When the ligand transfer F* + HI → I* + HF, which hands I to a top Zr atom (originally bonded to 6 F) on β-ZrF4(100) (1.54 nm² cell) is calculated with r2SCAN+rVV10, the d(I–Zr) of the new bond in the product is 2.70 Å.